Simulation summary

gaseous Rh(O2CH), name: (formato)rhodium; ωB97M-V//ωB97X-D3(BJ) (remark: a ground state's spin is unsure); energy change of the anion on relaxation from the neutral geometry -0.11 eV
gaseous RuF(OH), name: fluoro(hydroxo)ruthenium; ωB97M-V//ωB97X-D3(BJ); energy change of the anion on relaxation from the neutral geometry -0.13 eV
gaseous GeCl2(NEt2), name: dichloro(diethylamido)germanium; ωB97M-V//ωB97X-D3(BJ); energy change of the anion on relaxation from the neutral geometry -0.90 eV
gaseous CrO3, name: chromium trioxide; ωB97M-V//ωB97X-D3(BJ); energy change of the anion on relaxation from the neutral geometry -0.27 eV
gaseous CoI3, name: cobalt triiodide; ωB97M-V//ωB97X-D3(BJ) (remark: not a one-electron transition, so may not be a spectrum's first strong band); energy change of the anion on relaxation from the neutral geometry -0.32 eV
gaseous ZrCpBr, name: bromo(cyclopentadienyl)zirconium; ωB97M-V//ωB97X-D3(BJ) (remark: a ground state's spin is unsure); energy change of the anion on relaxation from the neutral geometry -0.06 eV
gaseous Ir(acac), name: (acetylacetonato)iridium; ωB97M-V//ωB97X-D3(BJ) (remark: a ground state's spin is unsure); energy change of the anion on relaxation from the neutral geometry -0.38 eV
gaseous FeO(OH), name: hydroxooxoiron; ωB97M-V//ωB97X-D3(BJ) (remark: a ground state's spin is unsure); energy change of the anion on relaxation from the neutral geometry -0.13 eV